Calculated properties

## amorphous Zr33.33O66.67 (at.%), Zr-site Te (TeZr), arithmetic mean over sites
HSE06 hybrid DFT results
remark: this method failed its lab check; a learned potential made the glass
ε(2+/+) − E_v: 2.68 eV
E_c − ε(2+/+): 2.53 eV
ε(+/0) − E_v: 1.68 eV
E_c − ε(+/0): 3.53 eV
ε(0/-) − E_v: 4.41 eV
E_c − ε(0/-): 0.80 eV

## amorphous Sb34In11Te55
r²SCAN+rVV10 results
remark: a learned potential made the glass
density ρ: 5.900 g/cm^3
Young modulus: 22.227 GPa
mean coordination number ⟨r⟩: 2.917
average distance between bonded atoms: 2.898 Å
energy of formation: -0.072 eV/atom

## amorphous Ge34As26Te40 (at.%)
r²SCAN+rVV10 results
remark: a learned potential made the glass
harmonic heat capacity at 100 K: 0.193 J/g·K
harmonic heat capacity at 150 K: 0.225 J/g·K
harmonic heat capacity at 200 K: 0.239 J/g·K
harmonic heat capacity at 250 K: 0.247 J/g·K
harmonic heat capacity at 300 K: 0.251 J/g·K
harmonic heat capacity at 400 K: 0.256 J/g·K

## amorphous Si40N40O20 (at.%), O interstitial (O_i), site-averaged, E_F at the VBM, chemical potential referenced to molecular O2
r2SCAN meta-GGA results
remark: the same calculation in HSE06 failed its lab check in oxides; a learned potential made the glass
defect formation energy E_f in the +1 charge state: -0.69 eV
defect formation energy E_f in the 0 charge state: -0.62 eV
defect formation energy E_f in the -1 charge state: 0.42 eV
defect formation energy E_f in the -2 charge state: 1.51 eV